Computed values

| Crystal | Symmetry | System | Theory | Remark | Result | experimental value |
|---|---|---|---|---|---|---|
| orthorhombic CaAl$_2$Se$_4$ | No. 66 | - | r²SCAN+rVV10 | - | modulus of elasticity in shear 23 GPa; E 58 GPa | - |
| monoclinic Y$_3$TaInAlSi$_4$ | No. 6 | - | DFT-r2SCAN | - | volume 20 Å³/atom | - |
| tetragonal tricobalt phosphide (Co$_3$P) | No. 129 | - | DFT-r2SCAN | - | volume 11 Å³/atom | - |
| orthorhombic GeRe$_2$O$_6$ | No. 60 | - | DFT-r2SCAN | without scattering by spins | phononic thermal conductivity κ$_{ph}$ parallel to the crystallographic a axis at 300 K from the BTE at the r2SCAN level 18.55 W/(m K); r2SCAN lattice thermal conductivity κ$_L$ in the b direction at 300 K from the phonon Boltzmann equation 24.07 W/(m K); lattice thermal conductivity along [001] at 300 K obtained by solving the BTE with r2SCAN force constants 31.70 W/(m K); direction-averaged phonon thermal conductivity of the isotopically pure crystal at 300 K from the Boltzmann transport equation with r2SCAN 25.29 W/(m K); highest principal lattice thermal conductivity (LTC) at 300 K from an r2SCAN phonon BTE calculation 31.70 W/(m K) | - |
| triclinic PbAl$_9$P$_9$Te$_2$S$_{36}$ | No. 1 | (0 0 1) slab | r²SCAN+rVV10 | - | surface energy σ 0.1 J m-2 | - |
| orthorhombic CsInO$_2$ | No. 33 | - | r²SCAN+rVV10 | - | volume 21 Å³/atom | - |
| monoclinic Sc$_3$Zr$_2$N$_5$ | No. 12 | - | DFT-PBEsol | - | e-ph-limited resistivity at 300 K, minimised over current direction 10.78 μΩ·cm; ratio of the resistivity along the least conductive direction to that along the most conductive 1.07; phonon-limited electrical resistivity at 77 K from the Ziman formula 0.45 μΩ·cm; phonon-limited temperature coefficient of resistivity α (300 K) 0.505 % per K; Drude relaxation time at 300 K 12.7 fs; plasma frequency (PBEsol) 5.86 eV | - |
| C54 niobium disilicide | - | - | Meep, on r²SCAN | - | wire-grid polarizer extinction ratio at 365 nm 50.9 dB; 365 nm transmittance as a wire-grid polarizer 60 % | - |
| orthorhombic Nb$_2$Ni | No. 69 | (1 1 3) slab, spin-paired calculation | DFT-r2SCAN | - | E$_{vac}$ − E$_F$ 4.6 eV | - |
| hexagonal V$_3$P$_2$S | No. 194 | - | DFT-r2SCAN | - | current spin polarization P (majority minus minority) 0.00 %; ħω_p (minimum over directions) 2.58 eV; ħω_p (largest principal component) 2.59 eV; ρλ product 24.3 10⁻¹⁶ Ω m²; (ρλ)_min (best transport axis) 24.1 10⁻¹⁶ Ω m²; ρ × λ (worst-case axis) 24.7 10⁻¹⁶ Ω m² | - |
| Au3K2RbP2 | R-3m | - | r²SCAN+rVV10 | - | net magnetization 0.0 μ_B/atom | - |
| orthorhombic V$_5$MoGeSi | No. 25 | - | DFT-r2SCAN | - | crystallographic density D$_x$ 7.03 g/cm³; energy above the convex hull of competing phases 6 meV/atom; cohesive energy E$_c$ 5.12 eV per atom; total density of states (TDOS) at E$_F$ 1.11 per eV per atom | - |
| orthorhombic BaFe$_2$N$_2$ | No. 59 | - | DFT-r2SCAN | - | ΔH$_f$ -0.3 eV per atom | - |
| Ba3ZrSnO6 | R-3c | - | r²SCAN with independent particles and HSE06's gap, at 589 nm | - | birefringence Δn at 589 nm for a photon energy below the direct gap 0.026; n at 589 nm (for ħω < direct E$_g$) 2.33 | - |
| orthorhombic La$_2$NiS | No. 63 | - | r²SCAN, with independent particles | - | optical constant k of the film at 248 nm 1.39; film refractive index at 248 nm 1.88 | - |
| monoclinic Tl$_2$PbScIn$_3$S$_8$ | No. 12 | - | DFT-r2SCAN | - | crystallographic density D$_x$ 5.69 g/cm³; cohesive energy E$_c$ 3.70 eV per atom; total density of states (TDOS) at E$_F$ 0.016 per eV per atom | - |
| rhombohedral Lu$_2$Sc$_6$MgIr$_9$ | No. 148 | - | DFT-r2SCAN | - | phonon-limited resistivity at 300 K along the most conductive direction (r2SCAN) 2.97 μΩ·cm; ρ$_{max}$/ρ$_{min}$ over crystal directions in r2SCAN 1.02; phonon-limited resistivity at 77 K from the Ziman formula (r2SCAN) 0.49 μΩ·cm; phonon-limited temperature coefficient of resistivity α (r2SCAN, 300 K) 0.365 % per K; Drude relaxation time at 300 K 84.1 fs; ħω_p (r²SCAN) 4.41 eV | - |
| orthorhombic BeAl$_2$Te$_4$ | No. 38 | - | r²SCAN+rVV10 | - | modulus of elasticity in shear 13 GPa; E 34 GPa | - |
| rhombohedral RbBiS$_2$ | No. 166 | - | DFT-r2SCAN | - | modulus of elasticity in shear 24 GPa; E 61 GPa | - |
| orthorhombic PtSiS | No. 61 | - | DFT-HSE06 | - | calculated minimum vertical gap between the valence and conduction bands 1.94 eV; crystallographic density D$_x$ 8.66 g/cm³; energy above the convex hull of competing phases 32 meV/atom | - |
| monoclinic InSb$_3$O$_6$ | No. 14 | gap: own, wavelength: 193, period: 100, width: 30, height: 150 | Meep, on r²SCAN+rVV10 | a lower bound | wire-grid polarizer extinction ratio at 193 nm 64.4 dB | - |
| Rb2CdGeTe4 | I-42m | temperature: 300 | Boltzmann equation in r²SCAN | - | r2SCAN BTE lattice thermal conductivity at 300 K, averaged over x, y and z 0.76 W/(m K); worst-direction phonon thermal conductivity k$_{ph}$ at 300 K (Boltzmann transport, r2SCAN) 0.52 W/(m K); max-to-min anisotropy ratio of the phonon thermal conductivity at 300 K from r²SCAN BTE calculations 2.38; r2SCAN average phonon linewidth-to-frequency ratio at 300 K 3.2 % | - |
| orthorhombic LaAsS | No. 62 | - | r²SCANh | - | calculated VBM–CBM gap 0.9 eV | - |
| Ba2WO4 | I4/mmm | - | r²SCAN, from the optical spectrum | - | ħω_p (Drude) 2.42 eV | - |
| rhombohedral LaZrN$_2$ | No. 166 | - | DFT-r2SCAN | - | volume 15 Å³/atom | - |
| cubic La$_3$Bi | No. 221 | - | DFT-r2SCAN | - | modulus of elasticity in shear 22 GPa; E 56 GPa | - |
| tetragonal Ti$_3$NbC$_4$ | No. 139 | (1 0 0) slab | DFT-r2SCAN | - | E$_{vac}$ − E$_F$ 4.0 eV | - |
| Hf2Co2SnTe | P-4m2 | (112) surface, no spin | r²SCAN+rVV10 | - | VBM depth below vacuum 4.2 eV | - |
| orthorhombic PbVO$_3$ | No. 62 | - | r²SCAN+U | - | net magnetization 0.2 μ_B/atom | - |
| hexagonal magnesium selenide (MgSe) | No. 194 | - | r²SCAN+rVV10 | - | ΔH$_f$ -1.4 eV per atom | MgSe (phase not stated): formation enthalpy -65.2 kcal/mol (298 K) |
| monoclinic YThB$_5$ | No. 7 | - | DFT-r2SCAN | - | ΔH$_f$ -0.6 eV per atom | - |
| orthorhombic ZrRuSi$_2$ | No. 63 | - | DFT-r2SCAN | - | volume 15 Å³/atom | - |